crystal; system; theory; remark; ¹⁷O quadrupole coupling constant (C_Q) [MHz]; asymmetry parameter of the nuclear quadrupole interaction
a-InGaZnO4 cooled at a rate of 270 × 10¹² K/s; "O atom (neighbours Ga at 1.83 Å (which has 4 O), Ga at 1.85 Å (4 O), In at 2.30 Å (3 O); 2.96 Å from the defect) at an O vacancy holding one H (charge -1; as H on metal; the missing O was bonded to 2 In and 1 Zn; nearest metals In at 1.9 Å, In at 2.0 Å, In at 2.6 Å, Ga at 3.2 Å and Ga at 3.3 Å)"; HSE06 on r2SCAN geometries; "such values missed their lab check; a learned potential made the glass; metals trap two of the electrons, and in HSE06 such forms are almost never as stable as charge +1; includes a lasting rearrangement of the glass"; 5.73; 0.67